First-principles data

HSE06 hybrid DFT predicts that the point defect F(O) in α-tellurium dioxide has a minimum F–Te interatomic distance in charge state +1 of 1.96 Å, a F displacement from the ideal lattice site, charge state +1 of 0.22 Å, a minimum F–Te interatomic distance in charge state -1 of 2.11 Å and a F displacement from the ideal lattice site, charge state -1 of 1.12 Å.
HSE06 hybrid DFT gives the point defect Fᵢ in trigonal tellurium a minimum F–Te interatomic distance in charge state +1 of 2.15 Å and a minimum F–Te interatomic distance in charge state -1 of 2.40 Å.